DFT results

hexagonal CdS(112̄0)/cubic CdTe(110) junction; r²SCAN+rVV10 with HSE06 band edges; VBO (CdS − CdTe): -1.01 eV; CBO (CdS − CdTe): -0.11 eV [measured: the interface of CdTe with CdS: valence band offset 0.94 eV (in size), conduction band offset 0.03 eV (CdTe's edge is the higher, approximate, actual solar-cell interface)]
cubic Laves phase PrPt₂(110)/cubic YNiBi(110) interface; r²SCAN+rVV10; shortest film–substrate distance: 2.36 Å; interface dipole (ID): 0.00 eV
monoclinic ZrO₂(111̄)/tetragonal Ag₂BaGeS₄(001) junction; r²SCAN+rVV10 with HSE06 band edges; VBO (ZrO₂ − Ag₂BaGeS₄): -2.42 eV; CBO (ZrO₂ − Ag₂BaGeS₄): 1.16 eV
R-3 MnTiO3(0001) on P-3m1 BaMg2Bi2(0001); r²SCAN+rVV10; ideal work of separation (W_sep): 1.70 J/m²; shortest film–substrate distance: 2.26 Å; interface dipole (ID): -2.26 eV
orthorhombic GeS(100)/hexagonal Sc₂O₂S(0001) junction; r²SCAN+rVV10 with HSE06 band edges; VBO (GeS − Sc₂O₂S): 0.63 eV; CBO (GeS − Sc₂O₂S): -0.92 eV
tetragonal BaTiO₃(100)/SiC(110) (F4̄3m) junction; r²SCAN+rVV10 with HSE06 band edges; VBO (BaTiO₃ − SiC): -1.68 eV; CBO (BaTiO₃ − SiC): -0.62 eV
Y₃Si₅(0001)/Si(111) interface with interstitial F, 1.3 x 10^14 cm^-2; DFT-r2SCAN (remark: an idealized interface; this method failed its lab check); interfacial segregation energy (Si bulk reference): -3.50 eV; segregation energy from bulk Y₃Si₅: -1.01 eV; relative solute energy in bulk Y₃Si₅ (solute in bulk Si taken as zero): -2.49 eV; Schottky barrier height change for electrons relative to the clean interface: -0.01 eV
P63/mmc Cd(0001) on P312 SrGeTeO6(0001); r²SCAN+rVV10; shortest film–substrate distance: 2.37 Å; interface dipole (ID): 2.77 eV
monoclinic TiS₃(101̄)/cubic InSb(110) interface; r²SCAN+rVV10; ideal work of separation (W_sep): 0.38 J/m²; shortest film–substrate distance: 2.71 Å; interface dipole (ID): 0.37 eV
Fm-3m ZrN(100) on Ibam Ba2ZnSb2(010); r²SCAN+rVV10; shortest film–substrate distance: 3.15 Å; interface dipole (ID): -0.44 eV
gold containing dissolved gallium at 650 kelvin; DFT-r2SCAN; GB segregation free energy: -0.373 eV; strongest segregation energy: -0.392 eV; lattice volume expansion per solute atom: -1.578 Å^3
interface between Ba(110) and MoC(101̄1); r²SCAN+rVV10; separation work: 1.78 J/m²; effective work of adhesion min(W_sep, 2γ_metal): 0.80 J/m²; wetting angle θ: 0 deg; interfacial distance: 2.54 Å
orthorhombic SrZrO₃(010)/orthorhombic SrRuO₃(010) interface; r²SCAN+rVV10 (remark: an idealized interface; this method failed its lab check); clamped-ion inverse interface capacitance: 0.0 m²/F; added EOT (electronic response only): 0.0 Å
cubic TbHg(100)/orthorhombic CsPbBr₃(010) interface; r²SCAN+rVV10; shortest film–substrate distance: 2.84 Å; interface dipole (ID): -1.15 eV
tetragonal MgF₂(110)/cubic antiperovskite Ca₃PN(110) interface; r²SCAN+rVV10; ideal work of separation (W_sep): 0.77 J/m²; shortest film–substrate distance: 2.32 Å; interface dipole (ID): 1.67 eV
ScAl₃–4H-SiC(0001̄) interface; r²SCAN with HSE06 band edges (remark: this method failed its lab check); electron injection barrier: 2.55 eV; hole injection barrier: 0.58 eV